Simulation summary

| Crystal | Space group | Functional | Enthalpy of formation [eV per atom] |
|---|---|---|---|
| Ag$_{2}$ZnAl$_{2}$S$_{5}$ | Cm, No. 8 | PET-MAD-S 1.6 (machine-learned potential) | -0.92 |
| Mo$_{4}$Se$_{6}$TeS | P1, No. 1 | HSE06+D3(BJ) | -0.60 |